Calculated properties

1. LaYNb2O8 (P2): PBE (remark: doubtful: it includes the strain energy of another functional's geometry) ΔE_f -3.17 eV/atom
2. CuF6Sn (No. 2), V_F^0 defect (site 3 of 3), 32-atom cell, from the pure elements: PBEsol defect formation energy 3.10 eV